First-principles data

Compound & Space group & System & Functional & Remark & Result \\
\hline
cubic Sr₂FeTaO₆ & Fm3̄m & - & r²SCAN + SOC & - & μ_orb of Fe (spins ∥ [1 1 1̄]) 0.014 μB; μ_orb of Fe (spins ∥ [1 1̄ 0]) 0.014 μB \\
NbVCoPt & Pmmm & - & r2SCAN meta-GGA & - & platinum electric field gradient (Vzz) -7.03 ×10²¹ V/m²; (Vxx − Vyy)/Vzz at the Pt site 0.05 \\
hexagonal InS (indium(II) sulfide) & P6₃/mmc & conduction electrons & HSE06 + SOC & - & peak relaxation-time-normalized power factor at 300 K 4.4 ×10¹⁰ W/(m K² s); peak relaxation-time-normalized power factor at 600 K 16 ×10¹⁰ W/(m K² s); peak relaxation-time-normalized power factor at 900 K 34 ×10¹⁰ W/(m K² s) \\
rhombohedral Sr₂AuAl₆Si₄ & R3̄m & Au-197 Mossbauer data & r2SCAN meta-GGA & - & quadrupolar splitting for Au -0.74 mm/s; gold electric field gradient (Vzz) -6.94 ×10²¹ V/m²; (Vxx − Vyy)/Vzz at the Au site 0.00 \\
ilmenite-type manganese metastannate & - & - & r²SCAN + SOC & - & magnetic anisotropy energy density -0.0021 MJ/m³; MAE -0.0008 meV per magnetic atom \\
V2AuGa & P4/nmm & - & r2SCAN meta-GGA & - & gold electric field gradient (Vzz) -5.86 ×10²¹ V/m²; (Vxx − Vyy)/Vzz at the Au site 0.00; Au quadrupolar coupling magnitude 77.5 MHz; highest-frequency Au NQR line 38.8 MHz \\
monoclinic Sr₃Ag₄Au₂ & C2/m & - & r2SCAN meta-GGA & - & gold electric field gradient (Vzz) 23.2 ×10²¹ V/m²; (Vxx − Vyy)/Vzz at the Au site 0.07; Au quadrupolar coupling magnitude 307 MHz; highest-frequency Au NQR line 154 MHz \\
Sc2MgAg2Au2In & P-4m2 & 197Au Mössbauer spectrum & r2SCAN meta-GGA & - & quadrupolar splitting for Au 0.19 mm/s; gold electric field gradient (Vzz) 1.75 ×10²¹ V/m²; (Vxx − Vyy)/Vzz at the Au site 0.54 \\
rhombohedral CdIn₄P₄S & R3m & - & HSE06 + SOC & - & relaxation-time-normalized electrical conductivity of the undoped crystal parallel to the a axis at 600 K 1.4e-05 ×10¹⁸ per Ω m s; intrinsic σ/τ along c at 600 K 1.2e-05 ×10¹⁸ per Ω m s \\
monoclinic AuAsO₂ & C2 & - & r²SCAN+rVV10 & - & gold electric field gradient (Vzz) -41.3 ×10²¹ V/m²; (Vxx − Vyy)/Vzz at the Au site 0.23; Au quadrupolar coupling magnitude 546 MHz; highest-frequency Au NQR line 276 MHz \\
monoclinic CeGeOS₂ & P2₁/m & - & r2SCAN meta-GGA & - & atomic volume 18.4 Å³/atom \\
tetragonal yttrium orthophosphate & - & C-for-O substitution (C_O), in the growth that favours it most & r²SCAN with HSE06 band edges & further charges may be stable & energy of formation for net charge +3 with the electron chemical potential at the VBM -0.44 eV; energy of formation for net charge +2 with the electron chemical potential at the VBM 0.29 eV \\
tetragonal PbAu₂S₄ & I4₁/a & - & r2SCAN meta-GGA & - & gold electric field gradient (Vzz) 23.8 ×10²¹ V/m²; (Vxx − Vyy)/Vzz at the Au site 0.27; Au quadrupolar coupling magnitude 315 MHz; highest-frequency Au NQR line 160 MHz \\
monoclinic C₁₂H₁₂FeO₆ & P2₁/c & - & r²SCAN+rVV10 shifted to the HSE06 gap & - & refractive index at 589 nm 1.09 \\
monoclinic Co(O₂)F₂ & P2/c & - & r²SCAN+U+rVV10 & - & electron effective mass for density of states calculations 14 mₑ; effective density of states at the conduction band edge at 300 K 1.3e+21 cm^-3; separation between the spin-up and spin-down conduction band minima 0.01 eV \\
monoclinic Ce₆Os₂Pb & C2/m & Os-189 Mossbauer data & r2SCAN meta-GGA & - & signed quadrupole coupling constant (QCC) of Os 31.03 mm/s; osmium electric field gradient (Vzz) 43.6 ×10²¹ V/m²; (Vxx − Vyy)/Vzz at the Os site 0.08 \\
monoclinic Li₂Sr₂PuN₄ & C2/m & - & r²SCAN shifted to the HSE06 gap & - & refractive index at 589 nm 2.18 \\
cubic LaPt₄Si₁₂ & Im3̄ & - & r2SCAN meta-GGA & - & platinum electric field gradient (Vzz) 7.98 ×10²¹ V/m²; (Vxx − Vyy)/Vzz at the Pt site 0.00 \\
rhombohedral TlGdSe₂ & R3̄m & - & r²SCAN+rVV10 & - & vibrational contribution to the free energy at 100 K 9 meV/atom \\
orthorhombic TiFeNiIr & Pmmm & - & r²SCAN + SOC & - & Ti orbital moment for magnetization along the a axis -0.013 μB; Ni orbital moment for magnetization along the a axis 0.004 μB; Ir orbital moment for magnetization along the a axis 0.043 μB; m_orb(Ti) for M ∥ b -0.010 μB \\
rhombohedral Cu₆AuZn₁₂ & R3̄ & - & r2SCAN meta-GGA & - & Au quadrupolar coupling magnitude 28.1 MHz; highest-frequency Au NQR line 14.0 MHz \\
SrSn3Se4 & Pm & - & r²SCAN+rVV10 & - & √⟨u²⟩ per Cartesian component for Sr at 0 K 0.046 Å; √⟨u²⟩ per Cartesian component for Sn at 0 K 0.047 Å; √⟨u²⟩ per Cartesian component for Se at 0 K 0.046 Å \\
VPd5Au2 & Pbam & 197Au Mössbauer spectrum & r2SCAN meta-GGA & - & quadrupolar splitting for Au -0.71 mm/s; gold electric field gradient (Vzz) -6.70 ×10²¹ V/m²; (Vxx − Vyy)/Vzz at the Au site 0.09 \\
rhombohedral ordered Ba₁.₅Sr₀.₅ZnWO₆ & R3m & at 300 K & r2SCAN meta-GGA & - & frequency at 50% cumulative lattice thermal conductivity 102 cm⁻¹; frequency at 90% cumulative lattice thermal conductivity 403 cm⁻¹ \\